Calculated properties

vdW-DF2 run on Lu₆TaO₁₂ (R3̄) finished: density of electronic states g(E) within roughly 0.4 eV on either side of the Fermi level = 0.476 states/eV per atom
SCAN0 run on C₁₂H₁₁Cl₃CoN₆ (P1̄) finished: calculated energy gap = 4.77 eV
DFT-HSE06 run on Al8P7As (Fmm2) finished: calculated lowest direct bandgap = 2.244 eV, hole effective mass (harmonic mean over directions) = 0.336 m₀
DFT-r2SCAN run on La₃GeN (Pm3̄m) finished: density of electronic states g(E) within roughly 0.2 eV on either side of the Fermi level = 0.620 states/eV per atom
DFT-PBEsol run on Ta₂W₃Ti₂ (R3̄m), in the Ta₂W₃Mo₂ lattice finished: bulk modulus B0 = 227 GPa
DFT-PBEsol run on GaAlP₂ (Cm) finished: hole effective mass (harmonic mean over directions) = 0.343 m₀
DFT-r2SCAN run on MgCu₂SiS₂TeSe (Cc) finished: mean atomic volume = 21.8 Å^3/atom
HISS run on RbCl₂ (I4/mmm) finished: effective mass of electrons = 1.37 m₀
r2SCAN-L run on SnTi₂Te₃Se₃ (P3m1), in the SnPd₂Te₃Se₃ lattice finished: density of electronic states g(E) within roughly 0.2 eV on either side of the Fermi level = 0.664 states/eV per atom
MACE-MPA-0 (machine-learned potential) run on Ba₃InO (Pm3̄m) finished: bulk modulus B0 = 32 GPa
MS0 run on PdNi2AuIn2 (Cmmm) finished: calculated energy gap = 0.00 eV
HSE06+D3 run on LuScH₂Br₄ (P6̄2m) finished: mean atomic volume = 20.8 Å^3/atom
optB88-vdW run on BaTiH₄ (R3̄m) finished: density of electronic states g(E) within roughly 0.2 eV on either side of the Fermi level = 0.528 states/eV per atom
DFT-r2SCAN run on WFe₂Ni (P4/mmm), +1.6% equibiaxial strain in (001), other strain components zero finished: magnetic moment = 0.52 μ_B/atom
PET-OMat-S (machine-learned potential) run on Ti₂WAl₃ (Cmmm) (remark: without LO-TO splitting) finished: ω_max(Γ) = 330 1/cm
DFT-r2SCAN run on MnRhNiIn (Pmmm) finished: formation energy = -0.35 eV per atom